DFT results

Within RPBE against the same mixture, palmierite-type Ba3Nb2O8 (space group R-3m) (compare: mixture) is found to have an E_RPBE(compound) − E_RPBE(competing-phase mixture) of -49 meV per atom.

Within RPBE against the same mixture, Cs3 F5 Mn1 (space group P4/mmm) (compare: mixture) is found to have an E_RPBE(compound) − E_RPBE(competing-phase mixture) of 3 meV per atom.

Within RPBE against the same mixture, K2 S9 Si4 (space group P1) (compare: mixture) is found to have an E_RPBE(compound) − E_RPBE(competing-phase mixture) of 116 meV per atom.

Na1 O5 Si1 V1 (space group C2/c) (compare: mixture) was studied in RPBE against the same mixture, where its E_RPBE(compound) − E_RPBE(competing-phase mixture) equals 188 meV per atom.

Within RPBE against the same mixture, Cu1 Na1 S1 (space group P4/nmm) (compare: mixture) is found to have an E_RPBE(compound) − E_RPBE(competing-phase mixture) of 69 meV per atom.

Li1 O4 Sr1 V1 (space group P2_1/c) (compare: mixture) was studied in RPBE against the same mixture, where its E_RPBE(compound) − E_RPBE(competing-phase mixture) equals -4 meV per atom.

Within RPBE against the same mixture, shandite-type Ni3Pb2Se2 (compare: mixture) is found to have an E_RPBE(compound) − E_RPBE(competing-phase mixture) of 102 meV per atom.

LaOsI (space group P-3m1) (compare: mixture) was studied in RPBE against the same mixture, where its E_RPBE(compound) − E_RPBE(competing-phase mixture) equals 24 meV per atom.

Ni2GaAl (space group Fm-3m) (compare: mixture) was studied in RPBE against the same mixture, where its E_RPBE(compound) − E_RPBE(competing-phase mixture) equals 27 meV per atom.

Nb1 Ni5 Te2 (space group I4/mmm) (compare: mixture) was studied in RPBE against the same mixture, where its E_RPBE(compound) − E_RPBE(competing-phase mixture) equals 10 meV per atom.

Within RPBE against the same mixture, B1 Os3 Si1 Ta1 (space group P-62m) (compare: mixture) is found to have an E_RPBE(compound) − E_RPBE(competing-phase mixture) of 48 meV per atom.

Within RPBE against the same mixture, Cu2 Ir1 O3 (space group C2/m) (compare: mixture) is found to have an E_RPBE(compound) − E_RPBE(competing-phase mixture) of 92 meV per atom.